Relaxed structures from a DFT study of interstitial Na at the Si core of the 30° Shockley partial in SiC (F-43m)

They can include metastable forms and reference structures, such as a clean host or a free molecule. Learned potentials proposed many of the starting structures, and made any amorphous part.

The defect in the perfect supercell (C288NaSi288), relaxed in r2SCAN:
577
Lattice="16.0065 -15.0911 0 16.0065 15.0911 0 0 0 12.3218" pbc="T T T"
C 16.008 -13.199 0
Si 17.786 -12.573 0
C 12.449 -10.687 0
C 17.783 -10.688 0
Si 14.227 -10.059 0
Si 19.559 -10.061 -0.001
C 8.894 -8.172 0.001
C 14.226 -8.174 0
C 19.558 -8.175 -0.001
Si 10.672 -7.545 0
Si 16.003 -7.546 0
C 10.672 -5.66 0
C 16.004 -5.661 0
Si 7.119 -5.03 0
Si 12.45 -5.032 0
Si 17.78 -5.031 -0.001
C 7.117 -3.144 0
C 12.451 -3.147 0
C 17.783 -3.145 0
Si 3.565 -2.513 0
Si 8.895 -2.518 0
Si 14.229 -2.52 0
Si 19.559 -2.514 -0.001
C 3.56 -0.628 0
C 8.894 -0.632 -0.001
C 14.23 -0.634 -0.001
C 19.562 -0.628 0
C 30.24 -0.615 0
Si 0.007 0.009 0
Si 5.337 -0.002 0
Si 10.673 -0.009 -0.001
Si 16.008 -0.005 0
Si 21.339 0.004 0
C 5.333 1.883 -0.001
C 16.009 1.881 -0.001
C 21.342 1.889 0.001
C 26.676 1.893 0.001
Si 7.11 2.506 -0.001
Si 17.788 2.512 0
Si 23.119 2.521 0
Si 28.456 2.521 0
C 17.788 4.4 0
C 23.121 4.405 0.001
Si 19.568 5.031 0
Si 24.899 5.034 0.001
C 19.57 6.917 0
Si 21.348 7.547 0
C 21.348 9.433 0
C 17.793 11.95 0
Si 15.118 -12.571 1.541
C 15.116 -10.687 1.54
C 20.449 -10.69 1.54
Si 11.56 -10.058 1.541
Si 16.894 -10.06 1.54
C 11.56 -8.173 1.54
C 16.892 -8.175 1.54
C 22.224 -8.176 1.54
Si 8.006 -7.544 1.541
Si 13.338 -7.546 1.54
Si 18.668 -7.546 1.54
Si 23.994 -7.55 1.54
C 8.006 -5.659 1.541
C 13.338 -5.66 1.54
C 18.668 -5.66 1.54
C 23.963 -5.657 1.54
Si 9.784 -5.031 1.54
Si 15.115 -5.032 1.54
Si 20.442 -5.029 1.54
Si 25.668 -4.945 1.54
C 4.451 -3.143 1.541
C 9.784 -3.146 1.54
C 15.117 -3.147 1.54
C 20.449 -3.143 1.54
C 25.771 -3.099 1.541
Si 6.229 -2.517 1.54
Si 11.562 -2.52 1.54
Si 16.894 -2.517 1.54
Si 22.224 -2.51 1.54
Si 27.566 -2.498 1.541
C 0.896 -0.62 1.541
C 6.225 -0.631 1.54
C 11.562 -0.634 1.54
C 16.896 -0.631 1.54
C 22.229 -0.625 1.54
C 27.566 -0.62 1.541
Si 2.674 0.004 1.541
Si 8.003 -0.008 1.54
Si 13.341 -0.009 1.54
Si 18.674 0 1.54
Si 24.005 0.011 1.541
Si 29.348 0.01 1.541
C 2.669 1.889 1.54
C 7.999 1.877 1.54
C 13.342 1.877 1.54
C 18.675 1.886 1.54
C 24.008 1.893 1.541
C 29.345 1.892 1.541
Si 4.445 2.514 1.54
Si 9.777 2.495 1.54
Si 15.122 2.504 1.54
Si 20.453 2.517 1.541
Si 25.787 2.522 1.541
C 9.771 4.38 1.54
C 15.123 4.393 1.54
C 20.454 4.403 1.541
C 25.788 4.405 1.541
Si 6.217 5.025 1.54
Si 11.562 4.963 1.54
Si 16.903 5.026 1.54
Si 22.233 5.033 1.541
C 11.561 6.813 1.54
C 16.906 6.916 1.541
C 22.234 6.918 1.541
Si 13.461 7.46 1.54
Si 18.687 7.546 1.541
Na 11.563 8.802 1.54
C 18.684 9.433 1.541
C 13.437 9.467 1.541
Si 15.182 10.083 1.541
Si 20.463 10.062 1.541
C 15.134 11.965 1.541
Si 16.913 12.589 1.541
C 16.008 -13.199 3.081
Si 17.786 -12.573 3.081
C 12.449 -10.687 3.081
C 17.783 -10.688 3.08
Si 14.227 -10.059 3.081
Si 19.559 -10.061 3.081
C 8.894 -8.172 3.081
C 14.227 -8.174 3.08
C 19.558 -8.175 3.08
Si 10.672 -7.545 3.081
Si 16.003 -7.546 3.08
Si 21.331 -7.546 3.082
C 10.672 -5.66 3.08
C 16.004 -5.661 3.08
C 21.326 -5.659 3.084
Si 7.119 -5.03 3.081
Si 12.45 -5.032 3.08
Si 17.78 -5.031 3.08
Si 23.092 -5.024 3.094
C 7.117 -3.144 3.081
C 12.451 -3.147 3.08
C 17.783 -3.145 3.08
C 23.113 -3.139 3.083
C 28.465 -3.099 3.095
Si 3.565 -2.513 3.082
Si 8.895 -2.518 3.081
Si 14.229 -2.52 3.08
Si 19.559 -2.514 3.08
Si 24.884 -2.49 3.095
C 3.56 -0.628 3.081
C 8.894 -0.632 3.08
C 14.23 -0.634 3.08
C 19.563 -0.628 3.08
C 24.894 -0.613 3.085
C 30.24 -0.615 3.082
Si 0.007 0.009 3.081
Si 5.337 -0.002 3.081
Si 10.673 -0.009 3.081
Si 16.008 -0.005 3.08
Si 21.339 0.004 3.081
Si 26.674 0.012 3.083
C 5.333 1.884 3.08
C 10.672 1.878 3.081
C 16.009 1.881 3.081
C 21.342 1.889 3.081
C 26.676 1.893 3.081
Si 7.11 2.506 3.08
Si 12.455 2.494 3.085
Si 17.788 2.513 3.081
Si 23.119 2.521 3.081
Si 28.456 2.521 3.082
C 7.104 4.392 3.081
C 12.458 4.379 3.089
C 17.789 4.4 3.081
C 23.121 4.405 3.081
Si 8.878 5.003 3.083
Si 14.241 5.002 3.09
Si 19.568 5.031 3.081
Si 24.899 5.034 3.081
C 8.854 6.895 3.093
C 14.262 6.893 3.105
C 19.57 6.917 3.082
Si 16.038 7.544 3.091
Si 21.348 7.547 3.081
C 16.031 9.433 3.09
C 21.348 9.433 3.081
Si 17.807 10.064 3.086
C 17.793 11.95 3.082
Si 14.249 12.6 3.084
Si 10.611 7.46 3.181
C 10.622 9.467 3.161
Si 12.511 10.148 3.182
Si 15.117 -12.572 4.622
C 15.116 -10.688 4.621
C 20.449 -10.691 4.621
Si 11.56 -10.058 4.621
Si 16.893 -10.06 4.621
C 11.56 -8.173 4.621
C 16.892 -8.175 4.62
C 22.217 -8.176 4.625
Si 8.006 -7.544 4.621
Si 13.338 -7.546 4.621
Si 18.668 -7.546 4.621
Si 23.984 -7.545 4.636
C 8.007 -5.658 4.621
C 13.338 -5.66 4.62
C 18.666 -5.66 4.621
C 23.988 -5.656 4.631
Si 9.784 -5.031 4.621
Si 15.115 -5.033 4.62
Si 20.439 -5.029 4.624
C 4.452 -3.143 4.622
C 9.784 -3.146 4.621
C 15.117 -3.147 4.62
C 20.448 -3.143 4.621
C 25.779 -3.124 4.632
Si 6.23 -2.515 4.621
Si 11.562 -2.519 4.621
Si 16.894 -2.517 4.62
Si 22.222 -2.508 4.624
Si 27.558 -2.49 4.638
C 0.892 -0.626 4.622
C 6.227 -0.629 4.621
C 11.562 -0.634 4.621
C 16.896 -0.632 4.62
C 22.228 -0.624 4.622
C 27.563 -0.614 4.626
Si 2.671 0.002 4.622
Si 8.005 -0.004 4.621
Si 13.342 -0.01 4.622
Si 18.673 0 4.62
Si 24.003 0.012 4.625
Si 29.346 0.009 4.624
C 2.667 1.887 4.621
C 8.003 1.883 4.621
C 13.344 1.875 4.624
C 18.676 1.886 4.621
C 24.007 1.894 4.622
C 29.345 1.892 4.622
Si 4.445 2.514 4.621
Si 9.782 2.505 4.622
Si 15.123 2.503 4.624
Si 20.453 2.517 4.621
Si 25.786 2.522 4.622
C 9.782 4.394 4.622
C 15.126 4.39 4.627
C 20.455 4.403 4.621
C 25.788 4.406 4.621
Si 6.218 5.027 4.622
Si 11.566 5.002 4.631
Si 16.905 5.025 4.624
Si 22.233 5.034 4.621
C 16.91 6.914 4.628
C 22.235 6.919 4.621
Si 13.348 7.54 4.629
Si 18.688 7.546 4.625
C 18.687 9.432 4.625
Si 15.147 10.066 4.632
Si 20.464 10.062 4.623
C 15.124 11.951 4.623
Si 16.906 12.581 4.623
Si 25.754 -5.006 4.668
C 11.569 6.893 4.655
C 13.364 9.433 4.656
C 16.006 -13.204 6.161
Si 17.784 -12.575 6.161
C 12.448 -10.687 6.162
C 17.782 -10.69 6.161
Si 14.226 -10.059 6.161
Si 19.559 -10.061 6.161
C 8.894 -8.172 6.161
C 14.226 -8.175 6.161
C 19.555 -8.175 6.162
Si 10.672 -7.544 6.161
Si 16.003 -7.546 6.161
Si 21.328 -7.545 6.164
C 10.672 -5.659 6.161
C 16.003 -5.661 6.16
C 21.329 -5.658 6.164
Si 7.12 -5.03 6.162
Si 12.45 -5.032 6.161
Si 17.778 -5.031 6.161
Si 23.101 -5.025 6.168
C 7.118 -3.144 6.161
C 12.451 -3.147 6.161
C 17.782 -3.145 6.16
C 23.113 -3.138 6.163
C 28.455 -3.139 6.164
Si 3.564 -2.514 6.162
Si 8.896 -2.517 6.161
Si 14.229 -2.521 6.161
Si 19.558 -2.513 6.161
Si 24.887 -2.498 6.169
C 3.559 -0.628 6.161
C 8.895 -0.63 6.161
C 14.231 -0.635 6.161
C 19.562 -0.628 6.161
C 24.893 -0.616 6.165
C 30.235 -0.626 6.162
Si 0.002 0.003 6.162
Si 5.338 0 6.161
Si 10.674 -0.006 6.161
Si 16.009 -0.006 6.161
Si 21.338 0.005 6.161
Si 26.672 0.013 6.165
C 5.336 1.886 6.161
C 10.674 1.882 6.161
C 16.011 1.88 6.162
C 21.341 1.889 6.161
C 26.675 1.895 6.163
Si 7.114 2.513 6.161
Si 12.455 2.502 6.163
Si 17.789 2.512 6.162
Si 23.118 2.522 6.162
Si 28.455 2.52 6.162
C 7.113 4.401 6.161
C 12.457 4.389 6.166
C 17.791 4.399 6.162
C 23.121 4.406 6.161
Si 8.89 5.026 6.162
Si 14.235 5.021 6.164
Si 19.569 5.03 6.162
Si 24.899 5.035 6.161
C 8.888 6.917 6.163
C 14.235 6.913 6.163
C 19.572 6.916 6.163
Si 10.665 7.545 6.18
Si 16.018 7.543 6.164
Si 21.349 7.547 6.162
C 10.668 9.434 6.174
C 16.021 9.431 6.167
C 21.35 9.433 6.162
Si 12.448 10.067 6.18
Si 17.8 10.062 6.165
C 17.791 11.948 6.162
Si 14.231 12.581 6.164
Si 15.116 -12.574 7.702
C 15.115 -10.689 7.701
C 20.451 -10.69 7.701
Si 11.559 -10.057 7.702
Si 16.892 -10.061 7.701
C 11.56 -8.173 7.701
C 16.89 -8.175 7.701
C 22.225 -8.174 7.7
Si 8.007 -7.543 7.702
Si 13.338 -7.546 7.701
Si 18.665 -7.546 7.701
Si 23.999 -7.544 7.701
C 8.008 -5.658 7.702
C 13.338 -5.661 7.701
C 18.665 -5.66 7.701
C 24.001 -5.656 7.701
Si 9.785 -5.031 7.701
Si 15.115 -5.033 7.701
Si 20.439 -5.028 7.701
Si 25.779 -5.023 7.701
C 4.451 -3.143 7.702
C 9.784 -3.145 7.701
C 15.117 -3.148 7.701
C 20.446 -3.142 7.701
C 25.782 -3.136 7.702
Si 6.23 -2.515 7.701
Si 11.562 -2.519 7.701
Si 16.894 -2.518 7.701
Si 22.221 -2.508 7.701
Si 27.561 -2.505 7.702
C 0.89 -0.628 7.702
C 6.227 -0.629 7.701
C 11.563 -0.633 7.701
C 16.897 -0.633 7.701
C 22.227 -0.623 7.701
C 27.564 -0.622 7.702
Si 2.67 0.001 7.702
Si 8.006 -0.002 7.701
Si 13.342 -0.009 7.701
Si 18.674 -0.001 7.701
Si 24.002 0.013 7.702
Si 29.344 0.005 7.702
C 2.667 1.887 7.701
C 8.005 1.886 7.701
C 13.345 1.877 7.701
C 18.677 1.885 7.701
C 24.007 1.895 7.702
C 29.344 1.889 7.702
Si 4.446 2.515 7.701
Si 9.783 2.51 7.701
Si 15.122 2.508 7.701
Si 20.454 2.517 7.702
Si 25.785 2.524 7.702
C 9.783 4.399 7.701
C 15.124 4.397 7.701
C 20.456 4.402 7.702
C 25.787 4.407 7.702
Si 6.221 5.029 7.701
Si 11.563 5.021 7.701
Si 16.903 5.027 7.701
Si 22.234 5.034 7.702
C 11.565 6.912 7.701
C 16.903 6.914 7.702
C 22.236 6.919 7.702
Si 13.344 7.543 7.701
Si 18.684 7.545 7.702
C 13.345 9.43 7.702
C 18.686 9.432 7.702
Si 15.127 10.063 7.702
Si 20.463 10.062 7.702
C 15.12 11.948 7.702
Si 16.901 12.578 7.702
C 16.006 -13.204 9.242
Si 17.784 -12.575 9.241
C 12.448 -10.687 9.242
C 17.782 -10.69 9.241
Si 14.226 -10.059 9.241
Si 19.559 -10.061 9.24
C 8.894 -8.172 9.242
C 14.226 -8.175 9.241
C 19.555 -8.175 9.24
Si 10.672 -7.544 9.242
Si 16.003 -7.546 9.241
Si 21.328 -7.545 9.237
C 10.672 -5.659 9.242
C 16.003 -5.661 9.241
C 21.329 -5.658 9.238
Si 7.12 -5.03 9.241
Si 12.45 -5.032 9.241
Si 17.778 -5.031 9.241
Si 23.101 -5.025 9.234
C 7.118 -3.144 9.241
C 12.451 -3.147 9.241
C 17.782 -3.145 9.241
C 23.113 -3.138 9.239
C 28.455 -3.139 9.239
Si 3.564 -2.514 9.241
Si 8.896 -2.517 9.241
Si 14.229 -2.521 9.241
Si 19.558 -2.513 9.241
Si 24.887 -2.498 9.234
C 3.559 -0.628 9.241
C 8.895 -0.63 9.241
C 14.231 -0.635 9.24
C 19.562 -0.628 9.242
C 24.893 -0.616 9.239
C 30.234 -0.626 9.242
Si 0.002 0.003 9.242
Si 5.338 0 9.241
Si 10.673 -0.006 9.24
Si 16.009 -0.006 9.24
Si 21.338 0.005 9.241
Si 26.672 0.013 9.239
C 5.336 1.886 9.241
C 10.674 1.882 9.24
C 16.011 1.88 9.239
C 21.341 1.889 9.242
C 26.675 1.895 9.241
Si 7.114 2.513 9.241
Si 12.455 2.502 9.238
Si 17.789 2.512 9.241
Si 23.118 2.522 9.242
Si 28.455 2.52 9.241
C 7.113 4.401 9.241
C 12.457 4.389 9.235
C 17.791 4.399 9.24
C 23.121 4.406 9.242
Si 8.89 5.026 9.239
Si 14.235 5.021 9.239
Si 19.569 5.03 9.241
Si 24.899 5.035 9.242
C 8.888 6.917 9.238
C 14.235 6.912 9.24
C 19.572 6.916 9.24
Si 10.665 7.545 9.222
Si 16.018 7.543 9.239
Si 21.349 7.547 9.241
C 10.668 9.434 9.229
C 16.021 9.431 9.236
C 21.35 9.433 9.241
Si 12.448 10.067 9.223
Si 17.8 10.062 9.239
C 17.791 11.948 9.241
Si 14.231 12.581 9.24
Si 25.754 -5.006 10.735
C 11.568 6.893 10.747
C 13.364 9.433 10.747
Si 15.117 -12.572 10.781
C 15.116 -10.688 10.781
C 20.449 -10.691 10.78
Si 11.56 -10.058 10.782
Si 16.893 -10.06 10.781
C 11.56 -8.173 10.782
C 16.892 -8.175 10.781
C 22.217 -8.176 10.777
Si 8.006 -7.544 10.782
Si 13.338 -7.546 10.782
Si 18.668 -7.546 10.78
Si 23.984 -7.545 10.765
C 8.007 -5.658 10.782
C 13.338 -5.66 10.782
C 18.666 -5.66 10.78
C 23.988 -5.656 10.771
Si 9.784 -5.031 10.782
Si 15.115 -5.033 10.781
Si 20.439 -5.029 10.778
C 4.452 -3.143 10.781
C 9.784 -3.146 10.781
C 15.117 -3.147 10.781
C 20.447 -3.143 10.78
C 25.779 -3.124 10.771
Si 6.23 -2.515 10.781
Si 11.562 -2.52 10.781
Si 16.894 -2.517 10.781
Si 22.222 -2.509 10.778
Si 27.558 -2.49 10.766
C 0.892 -0.626 10.782
C 6.227 -0.629 10.781
C 11.562 -0.634 10.78
C 16.896 -0.632 10.781
C 22.228 -0.624 10.781
C 27.563 -0.614 10.778
Si 2.671 0.002 10.781
Si 8.005 -0.004 10.781
Si 13.342 -0.01 10.78
Si 18.673 0 10.782
Si 24.003 0.012 10.778
Si 29.346 0.009 10.78
C 2.667 1.887 10.781
C 8.003 1.883 10.781
C 13.344 1.875 10.777
C 18.676 1.886 10.782
C 24.007 1.894 10.781
C 29.345 1.891 10.781
Si 4.445 2.514 10.781
Si 9.782 2.505 10.78
Si 15.123 2.503 10.778
Si 20.453 2.517 10.782
Si 25.786 2.522 10.782
C 9.782 4.394 10.779
C 15.126 4.39 10.775
C 20.455 4.403 10.782
C 25.788 4.406 10.782
Si 6.217 5.027 10.779
Si 11.566 5.002 10.77
Si 16.905 5.025 10.779
Si 22.233 5.034 10.782
C 16.91 6.914 10.775
C 22.235 6.919 10.782
Si 13.348 7.54 10.773
Si 18.688 7.546 10.779
C 18.687 9.432 10.778
Si 15.146 10.066 10.771
Si 20.464 10.062 10.78
C 15.124 11.951 10.781
Si 16.906 12.581 10.781
Si 10.61 7.46 12.221
C 10.622 9.467 12.242
Si 12.51 10.147 12.221
Si 21.331 -7.546 12.319
C 21.326 -5.659 12.318
Si 23.092 -5.024 12.308
C 23.113 -3.139 12.319
C 28.465 -3.099 12.309
Si 24.884 -2.49 12.308
C 24.894 -0.613 12.319
Si 26.674 0.012 12.321
C 10.672 1.878 12.32
Si 12.455 2.494 12.316
C 7.104 4.392 12.32
C 12.458 4.379 12.313
Si 8.878 5.003 12.319
Si 14.241 5.002 12.312
C 8.854 6.895 12.308
C 14.262 6.893 12.298
Si 16.038 7.544 12.313
C 16.031 9.433 12.314
Si 17.807 10.064 12.317
Si 14.249 12.6 12.32
